When the (11-20) facet of WC-type NbN (slab thickness = 8.8 Å) is calculated with PBE, the electronic density of states near the Fermi level (within about 0.2 eV) is 0.552 states/eV per atom.

We ran LDA on the (100) facet of orthorhombic NiGe (slab thickness = 7.9 Å) and found that its average nearest-neighbor distance ⟨d_NN⟩ is 2.326 Å, its film thickness (nucleus to nucleus) is 7.120 Å and its minimum interatomic distance is 2.292 Å.

We ran revPBE on the (10-11) facet of trigonal Te [P3221, No. 154] (slab thickness = 5.3 Å) and found that its calculated electronic band gap is 0.00 eV. Measurements on bulk Te (P3121) find a band gap of 0.33 eV (0 K).

When a neutral Te monovacancy (site 3 of 5) in ordered MoSe0.75Te1.25 [Cm, No. 8] (simulation box of 24 atoms) is calculated with r2SCAN, the calculated HOMO-LUMO gap is 0.123 eV.